{"formula": "SrGeF6 (strontium hexafluorogermanate)", "sg": "Fm-3m, #225", "case": "electrons", "xc": "r2SCAN + spin-orbit coupling", "Seebeck coefficient at room temperature and a carrier concentration of 1e+18 cm⁻³ [μV K⁻¹]": -436, "Seebeck coefficient at room temperature and a carrier concentration of 1e+19 cm⁻³ [μV K⁻¹]": -243, "Seebeck coefficient at room temperature and a carrier concentration of 1e+20 cm⁻³ [μV K⁻¹]": -86}